Computed values

Mg(NO3)2 (space group Pa-3, cubic) by r2SCAN meta-GGA => strongest infrared line 1413 cm-1, strongest infrared line's intensity 3894 km/mol, total infrared intensity 5035 km/mol, highest polar longitudinal frequency 1511 cm-1
ZnCr2O4 (space group Fd-3m, cubic), absolute temperature 600 K by r2SCAN+U => median free path (heat carriers) 91 nm, median speed (heat carriers) 3.7 km/s, median lifetime (heat carriers) 21 ps
(NH4)2NaFeF6 (space group Fm-3m, cubic) by r2SCAN+U (remark: has imaginary modes; without LO-TO splitting) => highest zone-center phonon frequency 3495 cm-1
Li2MnF5 (space group C2/c) by HSE06 hybrid DFT => electronic permittivity 2.21, refractive index 1.49, birefringence 0.054, reflectance below the gap 0.038, electronic polarisability 5.74 Å³ per formula unit
YScO3 (space group Pnma, orthorhombic) by r2SCAN meta-GGA => electronic permittivity 4.35, ionic permittivity 21.7, refractive index 2.08, birefringence 0.054, reflectance below the gap 0.124, electronic polarisability 7.71 Å³ per formula unit
BaO2 (space group Cmce, orthorhombic), mobile electrons by HSE06 + spin-orbit coupling => Seebeck coefficient at 300 K (doping 1e+18 per cm³) -644 μV/K, Seebeck coefficient at 300 K (doping 1e+19 per cm³) -446 μV/K, Seebeck coefficient at 300 K (doping 1e+20 per cm³) -255 μV/K, Seebeck coefficient at 300 K (doping 1e+21 per cm³) -101 μV/K
Sr5As2P6 (space group C2/m, monoclinic) by r2SCAN+rVV10 => rms displacement along one axis at 0 K (Sr) 0.044 Å, rms displacement along one axis at 0 K (As) 0.044 Å, rms displacement along one axis at 0 K (P) 0.050 Å
B11 TiAu, absolute temperature 300 K by r2SCAN meta-GGA => frequency below which heat is carried in 100 nm grains (50%) 65 cm-1, frequency below which heat is carried in 100 nm grains (90%) 217 cm-1